DFT results

- Pa3WN7 (space group C222_1, no. 20): r²SCAN electric field gradient (EFG) Vzz at tungsten nuclei -22.8 ×10²¹ V/m², asymmetry parameter η of the W EFG tensor 0.60
- Sr2Ni(PO4)2 (space group P2_1/c, no. 14): r²SCAN+U ratio of bulk to shear moduli (K/G) 2.28, longitudinal sound velocity vL 5.50 km/s, transverse speed of sound 2.89 km/s, Debye sound velocity vD 3.24 km/s, θ_Debye 406 K, κL,min 1.1 W m-1 K-1
- Fe2HfIn (space group Pmma): r²SCAN size of the In NMR quadrupolar coupling CQ 130 MHz, highest pure quadrupole resonance frequency of indium 21.2 MHz
- MnVF4 (space group Cmmm, no. 65): r²SCAN+U bulk modulus K 99 GPa
- Sb3O4F (space group Cc, no. 9): r²SCAN shifted to the HSE06 gap long-wavelength limit of the optical refractive index n∞ 2.02, high-frequency dielectric constant 4.10, real refractive index (589 nm) 2.10, long-wavelength birefringence 0.111, birefringence value (Δn) at λ = 589 nm 0.130, Abbe number 20
- Mg2Ag2Au (space group C2/m, no. 12): r²SCAN atomic volume 17.6 Å³ per atom
- PdAsS (space group Pmn2_1, no. 31): r²SCAN formation enthalpy -0.38 eV atom⁻¹
- Au4Zn4Sn (space group I4/m, no. 87): r²SCAN spectral width of the hyperbolic regime 0.00 eV, average interband ε₂ between 800 and 2500 nm 66
- ordered Mg0.25Hg0.75Te (space group P-43m, no. 215): r²SCAN+rVV10 shear elastic modulus 13.1 GPa, modulus of elasticity 35.6 GPa, ν 0.36, density 6.86 g cm⁻³, K 41.8 GPa, A^U 1.2
- RbSrCrF6 (space group Imma, no. 74): r²SCAN+U onset of opposite-spin states below the top of the valence band 1.87 eV, conduction band edge splitting ΔEc between spin channels 1.31 eV
- Ti3VZn2 (space group P4/mmm, no. 123): r²SCAN average Bader volume of Ti 12.4 Å^3, average Bader volume of V 18.1 Å^3, average Bader volume of Zn 19.0 Å^3
- MgHfIrPt (space group I-4m2, no. 119): r²SCAN imaginary part of the dielectric constant due to interband transitions at 3 eV 11, imaginary part of the dielectric constant due to interband transitions at 5 eV 9.6
- SrCu2Al2 (space group I4/mmm, no. 139): r²SCAN real part of the dielectric function at 633 nm -14, imaginary relative permittivity (2nk) at 633 nm 14
- Li2PaTiSe4 (space group P2/m, no. 10): r²SCAN net magnetic moment μ 0.00 μB per atom
- Nb2Ru3Pd3 (space group Pmmm, no. 47): r²SCAN imaginary part of the dielectric constant due to interband transitions at 0.5 eV 67, imaginary part of the dielectric constant due to interband transitions at 0.75 eV 46, imaginary part of the dielectric constant due to interband transitions at 1 eV 41, imaginary part of the dielectric constant due to interband transitions at 1.25 eV 41, imaginary part of the dielectric constant due to interband transitions at 1.5 eV 53, imaginary part of the dielectric constant due to interband transitions at 2 eV 42
- RbTlMn2Br6 (space group C2/c, no. 15): r²SCAN+U+rVV10 average Bader volume of Rb 29.9 Å^3, average Bader volume of Tl 32.8 Å^3, average Bader volume of Mn 15.2 Å^3, average Bader volume of Br 41.1 Å^3
- Y6C2PS3 (space group C2/m, no. 12): r²SCAN R at λ = 450 nm 28 %, R at λ = 550 nm 30 %, R at λ = 633 nm 29 %, R at λ = 650 nm 29 %
- PdTiO4 (space group Cmmm, no. 65): r²SCAN occupation n_4d per Pd atom 7.8, occupied Pd 4d band center relative to the Fermi level -4.54 eV, occupation n_3d per Ti atom 1.9, occupied Ti 3d band center relative to the Fermi level -4.24 eV, occupation n_2p per O atom 4.8, occupied O 2p band center relative to the Fermi level -3.71 eV
- Mn2AlCr3S8 (space group R-3m, no. 166): r²SCAN shifted to the HSE06 gap calculated absorption threshold measured from the band-gap energy 0.21 eV, direct-transition absorption onset at α = 10 × 10⁴ cm⁻¹ 3.00 eV, linear absorption coefficient (direct transitions, 589 nm) 0.00 per μm, η_max of an ideal 0.5 μm thick solar cell (direct transitions only) 10.9 %
- Li3Mg13 (space group Amm2, no. 38): r²SCAN imaginary part of the dielectric constant due to interband transitions at 0.5 eV 53, imaginary part of the dielectric constant due to interband transitions at 0.75 eV 31, imaginary part of the dielectric constant due to interband transitions at 1 eV 84, imaginary part of the dielectric constant due to interband transitions at 1.25 eV 71, imaginary part of the dielectric constant due to interband transitions at 1.5 eV 34, imaginary part of the dielectric constant due to interband transitions at 2 eV 12
- CsMnTiOF5 (space group Imma, no. 74): r²SCAN+U shifted to the HSE06 gap direct-transition absorption onset at α = 1 × 10⁴ cm⁻¹ 3.42 eV, calculated absorption threshold measured from the band-gap energy 0.02 eV, direct-transition absorption onset at α = 10 × 10⁴ cm⁻¹ 5.00 eV, linear absorption coefficient (direct transitions, 589 nm) 0.00 per μm, η_max of an ideal 0.5 μm thick solar cell (direct transitions only) 1.2 %
- Pd4Pt5 (space group Immm, no. 71): r²SCAN average Bader volume of Pd 14.2 Å^3, average Bader volume of Pt 15.8 Å^3
- Sr2RhRuO6 (space group R-3, no. 148): r²SCAN electron density-of-states effective mass 0.94 mₑ, NC (300 K) 2.3e+19 per cm³, energy separation to the next conduction band of the same spin 0.25 eV, exchange splitting between the conduction band minima of the two spin channels 0.46 eV, hole effective mass 2.0 mₑ, DOS effective mass m*_DOS (holes) 1.4 mₑ
- BaNiGe3 (space group Cmcm, no. 63): r²SCAN average Bader volume of Ba 24.1 Å^3, average Bader volume of Ni 15.7 Å^3, average Bader volume of Ge 20.9 Å^3